DFT results

Within DD-PBE0 on HSE06 geometries, nickel at the zirconium position (NiZr) in monoclinic ZrO2 (charge 0, spin 1, about C1 symmetry, nucleus: Ni with 6 O at 1.86 to 2.18 Å, part of the defect and with the most spin) (remark: transition-metal guests' couplings missed their lab check; a lower, rearranged state exists; much of the isotropic part may be the PAW potential's error; the orbital term is left out, and may be large) is found to have an isotropic ⁶¹Ni hyperfine coupling a of 20.9 MHz.

Within rev-vdW-DF2, the reaction SiH4* → SiH3* + H* on Si-terminated tetragonal MoSi2(112) precovered with 6.5 I per nm² (1.24 nm² cell) (remark: this method missed its lab check on clean surfaces' barriers; the layer has a lower arrangement that the search missed; the surface itself rearranges; it binds differently on the clean surface) is found to have an energy of the transition state less that on the clean surface, both relative to the gas of 0.67 eV.

An ordered monolayer of C6H6O (R-OH → RO* + ½ H2, R = phenyl) on pristine (100) facet of Cu (Γ = 5.26 molecules nm⁻², 2/cell) was studied in optB88-vdW on rev-vdW-DF2 geometries (remark: not checked against measurements; noisy by about 0.05 eV), where its work function of the uncoated surface equals 4.83 eV.

An F atom (in C4F5; bonded to C; F-C 1.36 Å; one of 3 alike) of reacted hexafluorobutadiene (split into F (on Hf) and C4F5 (on O)) on hydroxylated monoclinic HfO2(-111) slab carrying 2.3 terminal OH groups, 2.3 bridging OH groups and 2.3 H2O molecules per square nanometer of surface (0.76 nm⁻² coverage) was studied in r2SCAN ΔSCF on r2SCAN+rVV10 geometries (remark: its lab check passed, but had no case like this; other products may be lower), where its core-level F 1s binding energy (from the vacuum level of the adsorbate-free surface, calibrated to one measured line) equals 691.70 eV.

Within DFT-r2SCAN, an O atom (bonded to 2 In and 2 Ga; 2.93 Å from the defect) at interstitial H (charge -1; as a hydroxyl; nearest metals Ga at 2.4 Å, In at 2.7 Å, Ga at 2.8 Å, Ga at 3.0 Å and Ga at 3.0 Å) in amorphous In-Ga-Zn oxide (In:Ga:Zn = 3:2:1) (remark: such values missed their lab check; a learned potential made the glass; metals trap two of the electrons, and in HSE06 such forms are almost never as stable as charge +1) is found to have a quadrupole coupling C_Q of ¹⁷O of 2.74 MHz and a field-gradient asymmetry η of 0.34.

Within optB88-vdW//rev-vdW-DF2, HCOOH adsorbed on Ir(211) precovered with 1.6 hfac per nm² (1.82 nm² cell, hfac: hexafluoroacetylacetonate) (remark: the same calculation in rev-vdW-DF2 missed its lab check on clean surfaces) is found to have an adsorption energy (negative if bound) of -1.45 eV.

Bismuth at the silicon position (BiSi) in tetragonal WSi2 in #139 was studied in RPBE on r2SCAN geometries (remark: not checked against measurements; may not be converged with the cell's size), where its solution energy (against bulk Bi and bulk Si) equals 4.54 eV.

A vacancy–zinc defect pair (VAs–ZnGa) in CuAu-I ordered GaInAs2 in #115 (chemically ordered alloy, most stable configuration at every charge state) was studied in DFT-HSE06 (remark: not checked against measurements), where its relaxation volume (charge +2, Fermi level at the valence band top) equals 24.1 Å³, its relaxation volume (charge +2, Fermi level at the conduction band bottom) equals 57.4 Å³, its slope of the formation energy with tensile biaxial strain in the (001) plane (charge +2, Fermi level at the valence band top) equals -176 meV/%, its slope of the formation energy with tensile strain under uniaxial stress along [100] of the tetragonal cell (charge +2, Fermi level at the valence band top, minimum over orientations) equals -112 meV/% and its slope of the formation energy with tensile strain under uniaxial stress along [100] of the tetragonal cell (charge +2, Fermi level at the valence band top, maximum over orientations) equals -60 meV/%.